We ran r2SCAN on ScTi4Mn2 intermetallic (I4/mmm, No. 139) and found that its formation energy is 0.0 eV per atom.